Calculations on polar orthorhombic (Pca21) HfO2 (clamped to the polar phase's (111) plane at +2% biaxial strain, in its own lowest orientation) with HSE06 on r²SCAN+rVV10 geometries (remark: not checked against measurements) yield an energy relative to the polar orthorhombic Pca2_1 film of 0.0 meV per formula unit.

With HSE06 on r²SCAN+rVV10 geometries, we obtain for polar Pca2₁ Hf0.5Zr0.5O2 containing Y on 6.25% of cation sites together with compensating O-site vacancies on 1.56% of O sites (in-plane cell vectors of the polar phase's (111) plane scaled by -3% biaxial strain, own orientation of lowest energy, one special quasi-random Hf15Zr15Y2O63 cell) (remark: not checked against measurements) an energy relative to the polar orthorhombic Pca2_1 film of -1.1 meV per formula unit.